Simulation summary

Calculations on a Si₃N₄ (101̄0) [P31c]/Ba₂NF (101̄4) [R3̄m] heterostructure with r2SCAN+rVV10 with HSE06 band edges yield a VBO (film relative to the substrate) of -1.25 eV and a CBO (film relative to the substrate) of 3.05 eV.
With r2SCAN+rVV10 with HSE06 band edges, we obtain for a Be₂C (111) [Fm3̄m]/RbLuS₂ (0001) [R3̄m] heterostructure a VBO (film relative to the substrate) of -1.36 eV and a CBO (film relative to the substrate) of -2.68 eV.
Calculations on a Ba₅Ta₄O₁₅ (0001) [P3̄m1]/WSe₂ (0001) [P6₃/mmc] heterostructure with r2SCAN+rVV10 with HSE06 band edges yield a VBO (film relative to the substrate) of -1.07 eV and a CBO (film relative to the substrate) of 1.87 eV.
Calculations on F-43m CdS(110) on Pnma K2SO4(010) with r2SCAN+rVV10 with HSE06 band edges yield a VBO (film relative to the substrate) of 1.88 eV and a CBO (film relative to the substrate) of -3.59 eV.
With r2SCAN+rVV10 with HSE06 band edges, we obtain for a ZnGeP₂ (110) [I4̄2d]/ZnS (110) [F4̄3m] heterostructure a VBO (film relative to the substrate) of 1.26 eV and a CBO (film relative to the substrate) of -0.274 eV.
Calculations on P3221 SiO2(10-11) on Cmcm InBr(010), fit 2 with r2SCAN+rVV10 with HSE06 band edges yield a VBO (film relative to the substrate) of -4.36 eV and a CBO (film relative to the substrate) of 2.20 eV.
Calculations on a CaS (100) [Fm3̄m]/PbTiO₃ (100) [P4mm] heterostructure with r2SCAN+rVV10 with HSE06 band edges yield a VBO (film relative to the substrate) of 0.991 eV and a CBO (film relative to the substrate) of 1.53 eV.
Calculations on Pnma Cs2S(001) on Fm-3m NaCl(100) with r2SCAN+rVV10 with HSE06 band edges yield a VBO (film relative to the substrate) of 3.23 eV and a CBO (film relative to the substrate) of -0.239 eV.
With r2SCAN+rVV10 with HSE06 band edges, we obtain for a SmSF (001) [P4/nmm]/Ge (100) [Fd3̄m] heterostructure, lattice match 3 (remark: 4f levels left out) a VBO (film relative to the substrate) of -2.62 eV and a CBO (film relative to the substrate) of -1.25 eV.
Calculations on a ZnSe (110) [F4̄3m]/PaOBr₃ (001) [C2/m] heterostructure with r2SCAN+rVV10 with HSE06 band edges yield a VBO (film relative to the substrate) of 1.75 eV and a CBO (film relative to the substrate) of 1.28 eV.
Calculations on a CaO (100) [Fm3̄m]/RuSi (100) [P2₁3] heterostructure with r2SCAN+rVV10 with HSE06 band edges yield a VBO (film relative to the substrate) of -1.95 eV and a CBO (film relative to the substrate) of 2.67 eV.
With r2SCAN+rVV10 with HSE06 band edges, we obtain for a LaCrO₃ (001) [Pnma]/NaMgF₃ (001) [Pnma] heterostructure a VBO (film relative to the substrate) of 4.14 eV and a CBO (film relative to the substrate) of -1.06 eV.
With r2SCAN+rVV10 with HSE06 band edges, we obtain for a Nb₂O₅ (001) [C2/c]/Cs₂P₃ (001) [Fmmm] heterostructure a VBO (film relative to the substrate) of -3.69 eV and a CBO (film relative to the substrate) of -0.970 eV.
Calculations on P-3c1 Mg4Nb2O9(0001) on F-43m BeSe(110) with r2SCAN+rVV10 with HSE06 band edges yield a VBO (film relative to the substrate) of -0.906 eV and a CBO (film relative to the substrate) of 1.00 eV.
Calculations on a Cr₂O₃ (011̄2) [R3̄c]/MgS (100) [Fm3̄m] heterostructure with r2SCAN+rVV10 with HSE06 band edges yield a VBO (film relative to the substrate) of -0.429 eV and a CBO (film relative to the substrate) of 0.281 eV.
Calculations on a SrS (100) [Fm3̄m]/Ca₃PN (100) [Pm3̄m] heterostructure with r2SCAN+rVV10 with HSE06 band edges yield a VBO (film relative to the substrate) of -2.14 eV and a CBO (film relative to the substrate) of -0.339 eV.
With r2SCAN+rVV10 with HSE06 band edges, we obtain for Fd-3m ZnAl2O4(111) on R-3 MgTiO3(01-12) a VBO (film relative to the substrate) of 0.802 eV and a CBO (film relative to the substrate) of 1.58 eV.
Calculations on a Li₂CeP₂ (0001) [P3̄m1]/Sr₄As₂O (001) [I4/mmm] heterostructure with r2SCAN+rVV10 with HSE06 band edges yield a VBO (film relative to the substrate) of -0.781 eV and a CBO (film relative to the substrate) of -1.09 eV.
Calculations on a Rb₂O (111) [Fm3̄m]/BaSnO₃ (110) [Pm3̄m] heterostructure with r2SCAN+rVV10 with HSE06 band edges yield a VBO (film relative to the substrate) of 2.53 eV and a CBO (film relative to the substrate) of 2.70 eV.
Calculations on an InSe (0001) [P6̄m2]/MoS₂ (0001) [P6₃/mmc] heterostructure with r2SCAN+rVV10 with HSE06 band edges yield a VBO (film relative to the substrate) of 0.0455 eV and a CBO (film relative to the substrate) of -0.299 eV.
Calculations on an ErAuSn (110) [F4̄3m]/AlInP₂ (112) [P4̄m2] [zincblende (110)] heterostructure with r2SCAN+rVV10 with HSE06 band edges (remark: 4f levels left out) yield a VBO (film relative to the substrate) of 1.41 eV and a CBO (film relative to the substrate) of -0.749 eV.
With r2SCAN+rVV10 with HSE06 band edges, we obtain for a GaBO₃ (101̄1) [R3̄c]/Sr₄P₂O (001) [I4/mmm] heterostructure, lattice match 2 a VBO (film relative to the substrate) of -4.77 eV and a CBO (film relative to the substrate) of -0.372 eV.
With r2SCAN+rVV10 with HSE06 band edges, we obtain for Immm RbO(011) on P63/mmc MoSe2(0001) a VBO (film relative to the substrate) of 0.300 eV and a CBO (film relative to the substrate) of 2.40 eV.
Calculations on a SrNb₆O₁₆ (010) [Amm2]/Bi₂Se₃O₁₀ (100) [C2/c] heterostructure with r2SCAN+rVV10 with HSE06 band edges yield a VBO (film relative to the substrate) of 0.317 eV and a CBO (film relative to the substrate) of -1.23 eV.
Calculations on an YNiSb (110) [F4̄3m]/Bi₂In₄S₉ (001) [P2₁/m] heterostructure with r2SCAN+rVV10 with HSE06 band edges yield a VBO (film relative to the substrate) of 1.61 eV and a CBO (film relative to the substrate) of -0.292 eV.
With r2SCAN+rVV10 with HSE06 band edges, we obtain for a BAs (111)B [F4̄3m]/La₂O₃ (0001) [P3̄m1] heterostructure a VBO (film relative to the substrate) of 2.98 eV and a CBO (film relative to the substrate) of -0.543 eV.
With r2SCAN+rVV10 with HSE06 band edges, we obtain for Fm-3m CaTe(100) on I41/amd HfSiO4(110) a VBO (film relative to the substrate) of 4.75 eV and a CBO (film relative to the substrate) of -0.519 eV.
Calculations on a BeS (110) [F4̄3m]/BaSnO₃ (110) [Pm3̄m] heterostructure with r2SCAN+rVV10 with HSE06 band edges yield a VBO (film relative to the substrate) of 1.81 eV and a CBO (film relative to the substrate) of 3.31 eV.
With r2SCAN+rVV10 with HSE06 band edges, we obtain for a C (110) [Fd3̄m]/HoNiSb (110) [F4̄3m] heterostructure (remark: 4f levels left out) a VBO (film relative to the substrate) of -1.08 eV and a CBO (film relative to the substrate) of 3.82 eV.
With r2SCAN+rVV10 with HSE06 band edges, we obtain for a ZnSiAs₂ (110) [I4̄2d]/CuGaSe₂ (110) [I4̄2d] heterostructure a VBO (film relative to the substrate) of 0.251 eV and a CBO (film relative to the substrate) of 0.581 eV.
Calculations on a Rb₂HgO₂ (110) [I4/mmm]/TiO₂ (100) [P4₂/mnm] heterostructure, lattice match 2 with r2SCAN+rVV10 with HSE06 band edges yield a VBO (film relative to the substrate) of 2.19 eV and a CBO (film relative to the substrate) of 2.21 eV.
With r2SCAN+rVV10 with HSE06 band edges, we obtain for a Cs₂P₃ (111) [Fmmm]/RbSmS₂ (0001) [R3̄m] heterostructure (remark: 4f levels left out) a VBO (film relative to the substrate) of 1.45 eV and a CBO (film relative to the substrate) of -0.252 eV.